Task: estimate the r²SCAN result for MgNiCuGa [F-43m].
Answer: mean Bader basin volume (Mg) 5.1 Å³, mean Bader basin volume (Ni) 16.3 Å³, mean Bader basin volume (Cu) 15.5 Å³ and mean Bader basin volume (Ga) 15.5 Å³

Task: estimate the r²SCAN result for MgZr3Pd4 [I4/mmm].
Answer: resistivity times mean free path along worst axis 13.8 ×10⁻¹⁶ Ω m²

Task: estimate the r²SCAN+rVV10 result for C12H10Br6CuN2O2 [P2_1/c].
Answer: volume 14.1 Å³/atom

Q: What does r²SCAN give for GdFe2Ge2 [I4/mmm]?
A: The field gradient Vzz (Ge) is 7.40 ×10²¹ V/m², the field gradient's asymmetry (Ge) is 0.00, the quadrupole coupling size (Ge) is 35.1 MHz and the highest NQR line (Ge) is 5.85 MHz.